Simulation summary

CaCu2O3 in Cmmm by rMGGAC → DOS within ~0.2 eV of EF 0.321 states/eV per atom
InSH in P-6m2 by DFT-PBEsol → DOS within ~0.2 eV of EF 0.308 states/eV per atom, avg. Fermi velocity vF 5.400 10⁵ m/s, c11 109.6 GPa, c12 101.3 GPa, c13 52.44 GPa, c33 170.3 GPa
Sb2InSn in P4/mmm, (001) in-plane biaxial strain of -2% by optB88-vdW (remark: doubtful: the k-mesh, or the interpolation on it, may be too coarse) → DOS within ~0.2 eV of EF 0.574 states/eV per atom, avg. Fermi velocity vF 8.052 10⁵ m/s
V2MoSn in Ama2, (010) in-plane biaxial strain of -0.75% by DFT-PBEsol (remark: doubtful: the average over energy may be far from the value at the Fermi level itself, and can even change the other way) → DOS within ~0.2 eV of EF 0.629 states/eV per atom
RuNi2Ga in P4/mmm, keeping the FeNi2Ga lattice by DFT (LDA) → DOS within ~0.2 eV of EF 1.232 states/eV per atom, avg. Fermi velocity vF 2.696 10⁵ m/s
Mn2TiS4 in Cm, (001) in-plane biaxial strain of +0.8% by DFT-PBEsol → DOS within ~0.2 eV of EF 0.735 states/eV per atom, spin polarisation in the vicinity of the Fermi level -19.24 %, max. atomic spin moment ms 1.707 Bohr magnetons, strain energy per atom 1.086 meV atom⁻¹, average of the two in-plane principal stresses (tension taken as positive) 1.442 GPa
CaCuZn2Se4 in I-42m by DFT-r2SCAN → DOS within ~0.2 eV of EF 0.966 states/eV per atom
Hf5Si2N3 in R-3m, on the lattice of Hf5Al2N3 by DFT-r2SCAN → DOS within ~0.2 eV of EF 0.302 states/eV per atom